Calculated properties

Formula; Symmetry; Case; Method; Remark; Incompressibility [GPa]
Co2 Ge1 Ti1; P42/mmc; -; GGA-PBEsol; -; 192
Cr3 Mn1; Cmcm; -; PET-OMat-S (machine-learned potential); -; 186
TaNb6; I4/mmm; -; GGA-PBEsol; -; 186
MnPd2; C2/m; -; SevenNet-0 (machine-learned potential); -; 107
RuIn2; Fddd; -; MACE-MPA-0 (machine-learned potential); -; 112
Mn1 Ni4 Pt1 Ru2; P4/mmm; in the unit cell of MnCo2PtNi4; SevenNet-0 (machine-learned potential); -; 321
Cd4SeTe3; P3m1; -; r2SCAN meta-GGA; -; 42
PdGe (palladium monogermanide); Cmcm; in the unit cell of PdSb; PET-MAD-S 1.6 (machine-learned potential); -; 43
ordered LiLuPdSn0.5Si0.5; R3m; in the unit cell of Li2Lu2Pd2SiGe; GGA-PBEsol; -; 130
S4 Sn1 Zn3; Pm-3m; -; GGA-PBEsol; -; 85
Cs2Rb2Mg4Sb3As; I4mm; on the lattice of Cs2K2Mg4Sb3As; r2SCAN meta-GGA; -; 23
Au1 In1 Sn1 Te4; I-4; -; MACE-MPA-0 (machine-learned potential); -; 24
Au2 La1 Li1 Zn2; C2/m; -; r2SCAN meta-GGA; -; 79
Ga1 O3 Sn1; P-31m; in the unit cell of AlSnO3; GGA-PBEsol; -; 132
Co9 Ni1 Ta2; P4/mmm; -; GGA-PBEsol; -; 247
F6 O2 Si1 Zn3; P-3m1; -; SevenNet-l3i5+D3(BJ) (machine-learned potential); -; 46
KBiHf2O6; R3; -; HSE06 hybrid DFT; doubtful: two programs disagree under PBEsol; 102
Ca1 Co2 Ga2; I4/mmm; in the unit cell of CaCo2Si2; r2SCAN meta-GGA; -; 144
F6 Mg1 Mn1 Rb2; Fm-3m; FM; GGA-PBEsol; -; 72
C1 Ge1 Si4; Imm2; -; PET-OMat-S (machine-learned potential); -; 103
Ca1 Sn1 Te2; P4/mmm; -; HSE06 hybrid DFT; -; 42
Mn1 Ru1 Zn4; Immm; -; r2SCAN meta-GGA; not the ground state; 135
Co2 Ni3 Pt3; Cm; -; EAM (force field); -; 192
ordered Cs0.5K0.5CaSb; P4mm; -; GGA-PBEsol; -; 19
Mo4 Nb3 Ru2; P-3m1; -; MACE-MPA-0 (machine-learned potential); -; 275
ordered Sc0.25In0.75N; P-43m; -; DFT-LDA; -; 149
Al1 Bi2 Se4; R-3m; in the unit cell of InBi2Se4; r2SCAN+rVV10; -; 19
ordered Sn0.5Ge0.5Pb2; Cm; -; PET-OMAD-S (machine-learned potential); -; 34
Ag1 K5 O2 Se1; P4/mmm; -; r2SCAN meta-GGA; -; 26
Co1 Fe2 Pt1; P-6m2; -; EAM (force field); -; 165
Ti2SSe3; P21/m; -; rVV10; -; 41
ScPtAu2; P4/mmm; on the lattice of ScPtPd2; GGA-PBEsol; -; 265